DFT results

Within hybrid DFT (HSE06), the (110) surface of V5Mo3 (space group P4/mmm) (6.4 Å film) is found to have a calculated energy gap of 0.0 eV.
Ca4N2BrI (space group R-3m) was studied in hybrid DFT (HSE06), where its calculated energy gap equals 3.4 eV.
FeCuO3 (space group R-3) was studied in MS-PBEl (remark: not the ground state), where its calculated energy gap equals 0.0 eV.
Within hybrid DFT (HSE06), the (100) surface of Al3B2As5 (space group I-4m2) (5.6 Å thick) is found to have a calculated energy gap of 0.0 eV.